First-principles data

crystal	system	method	adiabatic electron affinity [eV]
gaseous SiHMe	name: hydrido(methyl)silicon	B2GP-PLYP-D3(BJ)//ωB97X-D3(BJ)	0.67